Simulation summary

Compound & Symmetry & Case & Theory & Remark & E_f(strained) − E_f(unstrained) for q = -3 at EF = E_VBM, hydrostatic ΔV/V0 = -1.5% [meV] & E_f(strained) − E_f(unstrained) for q = -3 at EF = E_VBM, hydrostatic ΔV/V0 = +1.5% [meV] & E_form(ε_biax = -2%) − E_form(ε_biax = 0), (001) plane, q = -3, EF = EV [meV] & E_form(ε_biax = +2%) − E_form(ε_biax = 0), (001) plane, q = -3, EF = EV [meV] & Formation energy change ΔE_form at the VBM for defect charge -3 (uniaxial stress ∥ [100], -1% strain) [meV] & Formation energy change ΔE_form at the VBM for defect charge -3 (uniaxial stress ∥ [100], +1% strain) [meV] \\
\hline
monoclinic O2Zr & P21/c, #14 & Al-on-Zr substitution neighboring a Sr-on-Zr substitution (Al_{Zr}–Sr_{Zr}), lowest-energy configuration for each charge state & HSE06 & not checked against measurements & 191 & -149 & 472 & -371 & 167 & -166 \\